DFT results

Task: estimate the r2SCAN+U result for Mn1 O6 Si2 Sn1 (No. 15).
Answer: magnetization M 0.00 Bohr magnetons per atom

Q: What does r²SCAN give for a NASICON-type MgTi4(PO4)6(2-1-16) slab (remark: may be polar)?
A: The E_surf is 0.98 J/m^2.

Q: What does GGA-PBEsol give for Al3 Hf2 Ni1 (No. 166)?
A: The atomic volume is 15.9 Å^3/atom.

Q: What does HSE give for O7 Si2 Y2 (No. 62)?
A: The computed band gap is 7.04 eV.